First-principles data

Crystal; Symmetry; System; Functional; Remark; Substitution energy [eV]
SSn; P21/m; substitutional Te on the S site, substituted fraction x = 1/16; rVV10; -; 0.97
Mn2Co5Ni; I4/mmm; V substituting for Mn, 1 in 8; r2SCAN+rVV10; doubtful; -0.16
Y2NbIr4Si3; P-4m2; Ga substituting for Si (5-fold site), 1 in 12; HSE06 hybrid DFT; -; 1.06
hcp Ag; P63/mmc; substitutional Pb, substituted fraction x = 1/36; GAM; doubtful: it includes the strain energy of another functional's geometry; 0.19